1. KAsSeO6 in P312, (11-20) surface, 9.7 Å film: DFT-r2SCAN theoretical smallest direct gap 2.728 eV